Crystal, Space group, Theory, Lowest q = 0 optical phonon frequency ν_opt (minus sign if imaginary) [1/cm]
WTiS2Se2, P-6m2, r²SCAN+D3(BJ), 23.16
tetragonal As₂BaCa₂OSr, No. 107, HSE06, 75.95
trigonal GeSi₄Sn, No. 156, GFN1-xTB (tight binding), 43.09
rhombohedral O₆SbScSr₂, No. 148, LC-ωPBE, 21.19